{"compound": "AuMg2Rh", "space_group": "#123", "method": "rVV10+SOC", "density of states within about 0.4 eV of the Fermi level [states/eV per atom]": 0.312}
{"compound": "O5SiW", "space_group": "#15", "method": "HISS", "calculated widest gap near the Fermi level [eV]": 4.513, "calculated gap between filled and empty levels [eV]": 4.513}
{"compound": "Cd4HgTe6Zn", "space_group": "#1", "method": "PET-OMAD-S (machine-learned potential)", "volume [Å³ per atom]": 33.2}
{"compound": "LaNNiSi", "space_group": "#129", "method": "r2SCAN meta-GGA", "formation energy [eV per atom]": -1.20}
{"compound": "C2FeY2", "space_group": "#12", "system": "(001) surface plane, thickness t = 22.5 Å", "method": "GGA-PBEsol", "density of states within about 0.2 eV of the Fermi level [states/eV per atom]": 0.652, "spin polarisation near the Fermi level [%]": 11.92, "largest spin moment on one atom [μB]": 0.618}
{"compound": "C2PS3Y6", "space_group": "#12", "method": "r2SCAN meta-GGA", "shortest distance between two atoms [Å]": 2.547}
{"compound": "Tl2Cu2GeTe4", "space_group": "Fmm2", "system": "neutral Te vacancy (site 2 of 2), 36-atom cell, from the pure elements", "method": "GGA-PBEsol", "formation energy [eV]": 1.29}
{"compound": "La4Sc", "space_group": "#139", "system": "(110) surface plane, thickness t = 7.7 Å", "method": "GGA-PBEsol", "work function [eV]": 2.96}
{"compound": "Nb2VWC3", "space_group": "R3m", "method": "r2SCAN+SOC", "density of states within about 0.2 eV of the Fermi level [states/eV per atom]": 0.313}
{"compound": "H2S2SeTh2", "space_group": "#166", "system": "atomically thin sheet, 3-layer-thick film", "method": "PET-OMat-S+D3(BJ) (machine-learned potential)", "cleavage energy [J/m²]": 0.36}
{"compound": "BaCu2Si", "space_group": "#59", "method": "vdW-DF3-opt2", "formation energy [eV per atom]": -0.27}
{"compound": "Si7Zr10", "space_group": "#162", "system": "zirconium-site hafnium (HfZr) (site 1 of 3), 1-in-30 replacement", "method": "r2SCAN+rVV10", "density of states within about 0.4 eV of the Fermi level [states/eV per atom]": 0.560}
{"compound": "CaCs2F4", "space_group": "#139", "system": "(001) surface plane, thickness t = 14.7 Å", "method": "r2SCAN meta-GGA", "ionization potential [eV]": 6.33}
{"compound": "Al2GaP2Sb", "space_group": "#8", "system": "(010) surface plane, thickness t = 4.0 Å", "method": "r2SCAN+SOC", "ionization potential [eV]": 5.80}
{"compound": "Nb5Ti", "space_group": "#65", "system": "(100) surface plane, thickness t = 4.6 Å", "method": "HSE06 hybrid DFT", "work function [eV]": 4.45}
{"compound": "ordered MgSi0.5Ge0.5O3", "space_group": "#12", "method": "rigid-ion Morse (force field)", "transverse speed of sound in a polycrystal [km/s]": 3.998, "elastic Debye temperature [K]": 641.5}